Simulation summary

1. Mg₃BN₃ (space group #123): vdW-DF2 lowest optical phonon at the zone centre (negative if imaginary) 164.8 cm⁻¹
2. C₄₂H₂₄N₁₆Te₂ (space group #2): rVV10 lowest optical phonon at the zone centre (negative if imaginary) 16.23 cm⁻¹
3. PdNi₅ (space group #189): PET-OMat-S (machine-learned potential) lowest optical phonon at the zone centre (negative if imaginary) 120.2 cm⁻¹
4. Ta₂Zn (space group #69): MACE-MPA-0 (machine-learned potential) lowest optical phonon at the zone centre (negative if imaginary) 52.98 cm⁻¹